## hydroxylated rutile SnO2(110), with 4.7 terminal OH and 4.7 bridging OH per nm², surface Sn atom (bonded to 5 O, and to S of the adsorbate; 1.9 Å below the adsorbate-free surface's top heavy atom) beside the adsorbed product of the step OH* + H2S → SH* + H2O, coverage 0.78 per nm²
HSE06 ΔSCF on r²SCAN+rVV10 geometries results
remark: its lab check passed, but had no case like this; the product may have lower forms
Sn 3d5/2 core-level shift with respect to the substrate line: 0.04 eV